- monoclinic MnGaSe2I [P2/m]: GGA-PBEsol (remark: not the ground state) DOS near EF (about ±0.2 eV) 0.315 states/eV per atom, spin polarization around the Fermi energy 11.03 %, largest on-site spin moment 3.949 μB
- rhombohedral ScZrH4 [R-3m], on the lattice of ScTiH4: GGA-PBE DOS near EF (about ±0.2 eV) 0.222 states/eV per atom
- rocksalt cerium antimonide, +2% biaxial strain in the (001) plane: LDA (remark: doubtful) DOS near EF (about ±0.2 eV) 3.359 states/eV per atom, spin polarization around the Fermi energy 94.71 %
- Pd2Ni2GeSi3 [Pm], -1.5% biaxial strain in the (001) plane, other dimensions held: LAK DOS near EF (about ±0.2 eV) 0.312 states/eV per atom
- rhombohedral Sn2Pb7Si [R3m]: GGA-PBE DOS near EF (about ±0.2 eV) 0.281 states/eV per atom, Hill shear modulus 12.75 GPa, Young's modulus (Voigt–Reuss–Hill average) 33.40 GPa, elastic constant C11 48.13 GPa, elastic constant C12 20.68 GPa, elastic constant C13 18.41 GPa
- tetragonal Hf3VCN3 [I4mm]: r²SCAN (remark: doubtful) DOS near EF (about ±0.2 eV) 0.447 states/eV per atom
- tetragonal SrFeNO2 [P4/mmm]: AM05 DOS near EF (about ±0.2 eV) 0.419 states/eV per atom, spin polarization around the Fermi energy -12.52 %, largest on-site spin moment 1.957 μB
- MnFeCoPd [Amm2], +3% biaxial strain in the (001) plane, other dimensions held: GGA-PBE DOS near EF (about ±0.2 eV) 0.842 states/eV per atom, spin polarization around the Fermi energy -61.72 %, largest on-site spin moment 3.680 μB, strain energy Es 24.12 meV/atom, mean biaxial stress (tension positive) 9.032 GPa
- AsTaS4 [Cmmm]: GGA-PBEsol DOS near EF (about ±0.2 eV) 0.240 states/eV per atom
- PtNiSi [F-43m], at 10 GPa: revPBE DOS near EF (about ±0.2 eV) 0.601 states/eV per atom, avg. Fermi velocity vF 6.752 10⁵ m/s
- NaLiPd6 [C2/m], +2% biaxial strain in the (001) plane: GGA-PBEsol DOS near EF (about ±0.2 eV) 1.111 states/eV per atom, strain energy Es 4.791 meV/atom, mean biaxial stress (tension positive) 2.681 GPa
- Ba2N [R-3m]: PBE+D3(BJ) DOS near EF (about ±0.2 eV) 0.643 states/eV per atom, avg. Fermi velocity vF 2.772 10⁵ m/s
- trigonal WTiC2 [P3m1], on the lattice of WSiC2: GGA-PBEsol DOS near EF (about ±0.2 eV) 0.645 states/eV per atom, avg. Fermi velocity vF 3.258 10⁵ m/s
- monoclinic ordered Na0.5Li0.5Ga4 [C2/m]: rVV10 DOS near EF (about ±0.2 eV) 0.214 states/eV per atom
- orthorhombic ordered W0.5Mo0.5 [Amm2], +0.75% uniaxial strain along [010]: LDA DOS near EF (about ±0.2 eV) 0.539 states/eV per atom
- orthorhombic nickel monosilicide (NiSi) [Pmmn], +1.5% biaxial strain in the (001) plane: GGA-PBE DOS near EF (about ±0.2 eV) 0.300 states/eV per atom, avg. Fermi velocity vF 5.690 10⁵ m/s, strain energy Es 4.793 meV/atom, mean biaxial stress (tension positive) 4.365 GPa
- tetragonal CoIrSi2 [P4/mmm]: GGA-PBEsol DOS near EF (about ±0.2 eV) 0.703 states/eV per atom, avg. Fermi velocity vF 3.485 10⁵ m/s
- tetragonal RuCuAl4 [P4/mmm]: GGA-PBE (remark: doubtful: the k-mesh, or the interpolation on it, may be too coarse) DOS near EF (about ±0.2 eV) 0.349 states/eV per atom
- γ-Nb4N3 [I4/mmm], +1.5% biaxial strain in the (110) plane, other dimensions held: GGA-PBE DOS near EF (about ±0.2 eV) 0.424 states/eV per atom, strain energy Es 10.33 meV/atom, mean biaxial stress (tension positive) 9.140 GPa
- monoclinic ordered PdGe0.5Si0.5 [P21/m], +2.25% biaxial strain in the (010) plane, other dimensions held: r²SCAN DOS near EF (about ±0.2 eV) 0.265 states/eV per atom
- trigonal GeZrCSn [P3m1]: WC DOS near EF (about ±0.2 eV) 0.612 states/eV per atom
- rhombohedral WTiCV [R3m]: GGA-PBE DOS near EF (about ±0.2 eV) 0.777 states/eV per atom, avg. Fermi velocity vF 2.299 10⁵ m/s
- trigonal PdAu2In3 [P3m1]: PW91 (remark: doubtful) DOS near EF (about ±0.2 eV) 0.315 states/eV per atom
- InBP2 [P-6m2]: rVV10 (remark: doubtful) DOS near EF (about ±0.2 eV) 0.220 states/eV per atom